Task: estimate the PW91 result for ordered Sc0.5Ga0.5N [R-3m, #166].
Answer: calculated band gap 1.5 eV